Computed values

Task: estimate the rev-vdW-DF2//r2SCAN+rVV10 result for the etch step (*O)3SiF + HF(g) + HF(g) → (*O)2SiF2 + *OH + HF(g) (HF breaking the Si-O back bond, with a second HF as the proton's relay) on a-SiO$_2$ with 4.1 F atoms/nm² (at the silicon atom that originally has one 1.56 Å Si-F bond and 1.61, 1.62 and 1.64 Å Si-O bonds, losing the 1.64 Å bond, 1.45 nm² per cell) (remark: not checked against measurements; one patch of a glass that a learned potential made; one site of one small amorphous model; the surface is metastable, as it has a lower form).
Answer: E(slab with both reactants co-adsorbed) − E(slab) − ΣE(isolated molecules) -0.70 eV, ΣE(isolated products) − ΣE(isolated reactants) -1.18 eV, reaction energy E$_{rxn}$ (separated reactants to separated products, best of the sites sampled) -1.28 eV, reaction energy ΔE$_r$ (free reactants to adsorbed products, desorption excluded) -1.50 eV and desorption energy of the gas-phase product 0.32 eV